- reaction RuCp2(g) + 5 H2(g) → Ru(s) + 5 C2H4(g): CCSD(T) with measured sublimation enthalpies reaction enthalpy at 298 K 0.34 eV